When BaCdOPo (P63mc, #186) is calculated with HSE06, the theoretical lowest direct band-gap energy E_dir is 1.510 eV.